Calculated properties

## RuF3(H2O)3⁻ (aq), octahedral, singlet
B3LYP-D4/C-PCM with no outer waters results
shortest Ru–F bond distance: 2.085 Å
length of the longest ruthenium–fluorine bond: 2.093 Å
min. Ru–water bond length: 2.175 Å
maximum Ru–O(water) bond length: 2.184 Å

## aqueous [RuF3(OH)2(H2O)]²⁻ ion, octahedral, doublet
B3LYP-D4/C-PCM with no outer waters results
shortest Ru–F bond distance: 2.049 Å
length of the longest ruthenium–fluorine bond: 2.060 Å
Ru–O(hydroxide) bond distance: 1.994 Å
length of the Ru–O(aqua) bond: 2.161 Å